Simulation summary

tetragonal ordered Sn0.5Si0.5As in I-42d, tetragonal
functional: r2SCAN
density of states within about 0.2 eV of the Fermi level: 0.094 states/eV per atom

rhombohedral Zn2Au2Pd in R-3m, rhombohedral
functional: r2SCAN
density of states within about 0.2 eV of the Fermi level: 0.221 states/eV per atom

rhombohedral In2CoFe4 in R-3m, rhombohedral, uniaxially strained by +0.75% along [0001]
functional: PBEsol
density of states within about 0.2 eV of the Fermi level: 0.660 states/eV per atom
spin polarisation near the Fermi level: -18.46 %
largest spin moment on one atom: 2.430 μB
energy relative to the unstrained cell: 0.474 meV/atom
uniaxial stress, positive in tension: 1.538 GPa

orthorhombic ZnNiCoZr in F222, orthorhombic, (110) biaxial strain, ε = +1.5%
functional: LDA
density of states within about 0.2 eV of the Fermi level: 0.647 states/eV per atom
mean Fermi velocity: 3.285 10⁵ m/s

Y3C in R-3m, at 1 GPa
functional: r2SCAN
density of states within about 0.2 eV of the Fermi level: 1.070 states/eV per atom
mean Fermi velocity: 1.815 10⁵ m/s

tetragonal Co4W in I4/m, tetragonal
functional: r2SCAN+rVV10
density of states within about 0.2 eV of the Fermi level: 0.737 states/eV per atom
spin polarisation near the Fermi level: -67.20 %
largest spin moment on one atom: 1.473 μB

hexagonal Zn2Rh3Ba in P6/mmm, hexagonal, (0001) biaxial strain, ε = -2.4%
functional: r2SCAN
remark: doubtful: the average over energy may be far from the value at the Fermi level itself, and can even change the other way
density of states within about 0.2 eV of the Fermi level: 0.981 states/eV per atom

hexagonal Ga2Ni4DyLa in P-6m2, hexagonal
functional: r2SCAN
density of states within about 0.2 eV of the Fermi level: 1.241 states/eV per atom
spin polarisation near the Fermi level: -53.12 %
largest spin moment on one atom: 4.827 μB

tetragonal PdSc5Si4 in P4/mmm, tetragonal
functional: WC
remark: doubtful: the cell's symmetry or starting geometry may have kept it from a lower structure
density of states within about 0.2 eV of the Fermi level: 1.007 states/eV per atom

hexagonal Ga2GeN in P63/mmc, hexagonal, P = 3 GPa
functional: r2SCAN
density of states within about 0.2 eV of the Fermi level: 0.307 states/eV per atom

Ir5Ag in P4/mmm, on the lattice of Ir5Cu
functional: PBEsol
density of states within about 0.2 eV of the Fermi level: 0.854 states/eV per atom
shear modulus (Hill average): 205.1 GPa
Young's modulus (Hill average): 528.4 GPa
elastic constant C11: 711.6 GPa
elastic constant C12: 229.2 GPa
elastic constant C13: 317.8 GPa

monoclinic Sn2CuAu2Ni3 in Pm, monoclinic
functional: vdW-DF-cx
density of states within about 0.2 eV of the Fermi level: 0.553 states/eV per atom

trigonal CuTiB in P-3m1, trigonal, (0001) biaxial strain, ε = +1.5%
functional: MS-PBEl
remark: doubtful: the average over energy may be far from the value at the Fermi level itself, and can even change the other way
density of states within about 0.2 eV of the Fermi level: 0.418 states/eV per atom

tetragonal Ru5Sc4Y in P4/mmm, tetragonal
functional: LDA
remark: doubtful
density of states within about 0.2 eV of the Fermi level: 1.026 states/eV per atom

orthorhombic CoRh4Mo3 in Cmm2, orthorhombic
functional: r2SCAN+rVV10
density of states within about 0.2 eV of the Fermi level: 1.025 states/eV per atom

tetragonal ordered Ge0.9Sn0.1 in I-4, tetragonal, (001) biaxial strain, ε = -1.6%
functional: optPBE-vdW
density of states within about 0.2 eV of the Fermi level: 0.025 states/eV per atom
energy relative to the unstrained cell: 4.483 meV/atom
mean in-plane stress, positive in tension: -1.720 GPa

ZrIr6Al in P4/mmm
functional: BLYP
density of states within about 0.2 eV of the Fermi level: 0.861 states/eV per atom

orthorhombic Pd5Hf in Cmmm, orthorhombic
functional: r2SCAN
density of states within about 0.2 eV of the Fermi level: 0.350 states/eV per atom

tetragonal AlCu3Te4 in I-42m, tetragonal, uniaxially strained by +2% along [001]
functional: PBEsol
density of states within about 0.2 eV of the Fermi level: 0.575 states/eV per atom
energy relative to the unstrained cell: 0.674 meV/atom
uniaxial stress, positive in tension: 0.488 GPa

Ti2Sn in P63/mmc, +3.6% shear strain between [1-100] and [0001]
functional: PBEsol
remark: doubtful: the average over energy may be far from the value at the Fermi level itself, and can even change the other way
density of states within about 0.2 eV of the Fermi level: 0.618 states/eV per atom

monoclinic ordered Zr0.25Hf0.75Si0.75Ge0.25 in Pm, monoclinic, lattice fixed to that of ZrTi3Si3Ge
functional: PBEsol
density of states within about 0.2 eV of the Fermi level: 0.237 states/eV per atom

orthorhombic Ni5IrWTa in Amm2, orthorhombic
functional: OFR2
density of states within about 0.2 eV of the Fermi level: 0.675 states/eV per atom

MoMnFeZn in F-43m, on the lattice of MoMnFeAl
functional: PBEsol
density of states within about 0.2 eV of the Fermi level: 0.943 states/eV per atom
mean Fermi velocity: 1.832 10⁵ m/s
spin polarisation near the Fermi level: -77.91 %
shear modulus (Hill average): 94.74 GPa
Young's modulus (Hill average): 251.3 GPa
elastic constant C11: 318.4 GPa

hexagonal CuCaAs in P63/mmc, hexagonal
functional: LDA
density of states within about 0.2 eV of the Fermi level: 0.149 states/eV per atom

tetragonal Sc4Sb2PSe in P4/mmm, tetragonal
functional: r2SCAN+rVV10
density of states within about 0.2 eV of the Fermi level: 0.262 states/eV per atom

tetragonal TiNbN in P4/nmm, tetragonal, lattice fixed to that of NbCrN
functional: BEEF-vdW
density of states within about 0.2 eV of the Fermi level: 0.820 states/eV per atom

hexagonal SnCuU in P63/mmc, hexagonal, (0001) biaxial strain, ε = +1%
functional: AM05
density of states within about 0.2 eV of the Fermi level: 1.404 states/eV per atom
spin polarisation near the Fermi level: 38.38 %
largest spin moment on one atom: 2.331 μB

cubic PdRuSb in F-43m, cubic
functional: AM05
density of states within about 0.2 eV of the Fermi level: 0.549 states/eV per atom
mean Fermi velocity: 5.440 10⁵ m/s

orthorhombic ordered W0.5Mo0.5IrRu2 in Amm2, orthorhombic
functional: optB88-vdW
density of states within about 0.2 eV of the Fermi level: 0.671 states/eV per atom

tetragonal LuY4Sb5 in I4/m, tetragonal
functional: HSE06
density of states within about 0.2 eV of the Fermi level: 0.095 states/eV per atom

orthorhombic SnCu5 in Cmmm, orthorhombic, P = 8 GPa
functional: PBEsol
density of states within about 0.2 eV of the Fermi level: 0.276 states/eV per atom

hexagonal Pt2Si3 in P63/mmc, hexagonal, uniaxially strained by +0.5% along [11-20]
functional: PBEsol
density of states within about 0.2 eV of the Fermi level: 0.290 states/eV per atom
energy relative to the unstrained cell: 0.109 meV/atom
uniaxial stress, positive in tension: 0.468 GPa